Simulation summary

gas-phase dissociative ionization e⁻ + toluene → CH2Ph⁺ + H + 2 e⁻
functional: r2SCAN-D4//ωB97X-D3(BJ)
E_th (thermochemical, 0 K): 10.93 eV

F⁺ fragment ion production via e⁻ + GaF2(NH2) → GaF(NH2) + F⁺ + 2e⁻ in the gas phase
functional: ωB97M-V//ωB97X-D3(BJ)
remark: not checked against measurements
E_th (thermochemical, 0 K): 22.81 eV